* In₃K₂CsCl₆ in C2/m: r2SCAN+rVV10 VB1–VB2 splitting 0.55 eV